## As1 Bi4 Ga4 In1 [#160]
r2SCAN+D3(BJ) results
remark: doubtful: it includes the strain energy of another functional's geometry
formation energy: 0.0 eV/atom

## Ba2 Br2 Ca1 Cl1 Sb1 [#123]
HSE06 results
formation energy: -2.0 eV/atom

## KSrMg4 [F-43m]
WC results
formation energy: 0.0 eV/atom

## Al2 Ca1 Ni1 Pt2 [#65]
PBEsol results
formation energy: -0.9 eV/atom

## S1 Se1 Sn4 Te2 [#160]
r2SCAN+rVV10+SOC results
formation energy: -0.3 eV/atom

## Ba1 O8 Sr1 Te2 [#148]
HSE06 results
formation energy: -1.6 eV/atom

## Cs1 Li2 Mg2 O4 Rb1 [#8]
r2SCAN+D3(BJ)-ATM results
remark: doubtful: it includes the strain energy of another functional's geometry
formation energy: -2.1 eV/atom

## rhodium trifluoride [#167]
PBEsol results
formation energy: -1.5 eV/atom
experiment: formation enthalpy -143.6 kcal/mol (298 K)

## Ag1 Bi2 O6 Ru1 [#146]
AM05 results
formation energy: -0.9 eV/atom

## Cu1 Hg4 [#139]
r2SCAN+SOC results
formation energy: 0.1 eV/atom

## Ge1 Ta1 Ti2 [#225]
LAK results
formation energy: -0.2 eV/atom

## LaScRhSi2 [I-4m2]
LAK results
remark: doubtful: it includes the strain energy of another functional's geometry
formation energy: -0.9 eV/atom

## Br4 In3 K1 [#65]
r2SCAN+SOC results
formation energy: -1.1 eV/atom

## Au2 Ca1 Mg1 Sn1 [#119]
OFR2 results
formation energy: -0.6 eV/atom

## Al2Ni3As [R-3m]
LDA results
formation energy: -0.4 eV/atom

## B2 Ga5 In1 P8 [#160]
PBEsol results
formation energy: -0.2 eV/atom